Calculated properties

Ni4Ta2O9 [Pbcn] by r2SCAN → bulk modulus B 186 GPa
La7O48Sb8Ti8Y(0001) surface [P312] by r2SCAN → γ_surf 1.42 J/m²
BaCa2Pd [Cmcm] by r2SCAN+rVV10 → theoretical density 3.80 g/cm3, E_hull (compound itself excluded from the hull) 35 meV atom⁻¹, cohesive energy (E_coh) 3.13 eV/atom, DOS at the Fermi level 0.49 per eV per atom
K3Na8Fe(NO3)2(SO4)6·6H2O(11-20) surface [R-3] by r2SCAN+U+rVV10 (remark: may be polar) → γ_surf 0.52 J/m²